Computed values

* SnGaZn2Ba (space group I4mm): DFT (r2SCAN) mean interband ε″ (800–2500 nm) 21
* tricobalt diphosphide (Co3P2) (space group P-4m2): DFT (r2SCAN) mean interband ε″ (800–2500 nm) 25
* Ir2Zr7Te2 (space group Imm2): DFT (r2SCAN) mean interband ε″ (800–2500 nm) 33
* W2AlSi (space group P4mm): DFT (r2SCAN) mean interband ε″ (800–2500 nm) 13